DFT results

## Cs2NaAmBr6 [Fm-3m]
r²SCAN+rVV10 results
cesium electric field gradient (V_zz): -0.27 ×10²¹ V/m²
EFG asymmetry parameter η at the Cs site: 0.00
Cs quadrupolar coupling magnitude: 0.022 MHz
max. NQR freq. (Cs): 0.005 MHz
sodium electric field gradient (V_zz): -0.012 ×10²¹ V/m²
EFG asymmetry parameter η at the Na site: 0.00

## Ca2Lu2Sn2O [I4/mmm]
r2SCAN results
calcium electric field gradient (V_zz): 0.44 ×10²¹ V/m²
EFG asymmetry parameter η at the Ca site: 0.00
Ca quadrupolar coupling magnitude: 0.433 MHz
max. NQR freq. (Ca): 0.093 MHz
lutetium electric field gradient (V_zz): -9.68 ×10²¹ V/m²
EFG asymmetry parameter η at the Lu site: 0.14